DFT results

rammelsbergite (NiAs2), (010) surface, 11.5 Å thick film
functional: PBEsol
WF: 4.9 eV